DFT results

crystal  case  functional  remark  lower limit of log10 of the uptake-rate ratio Ru(0001)/SiOCH at 150 °C  maximum log10 ratio of uptake rates, Ru(0001) over SiOCH, at 150 °C (upper bound)
clean Ru(0001) vs. methylated amorphous SiO₂ as a proxy for SiOCH, with Si-CH₃ and OH densities of 2.8 and 1.4 nm⁻²  initial uptake of bis(ethylcyclopentadienyl)ruthenium after the inhibitor 1-hexyne (100 Pa; a layer with a one-molecule gap in each cell wherever it stays), P_prec = 10 Pa  transition-state theory on r2SCAN+rVV10 (no better than guessing on published processes)  this method missed its lab check on sticking probabilities; first steps on ideal surfaces, not a film's selectivity; one patch of a glass that a learned potential made; the limits are for a further step that takes 1 s or no time; the slab may have a lower form; this approach missed its lab check on selectivity; uptake on Ru(0001) is rough; uptake on SiOCH may be too high  -7.3  -3.4